First-principles data

Crystal, Space group, Theory, ΔH_f [eV atom⁻¹]
Pb2HfTiO6, Fm-3m, PBEsol, -2.52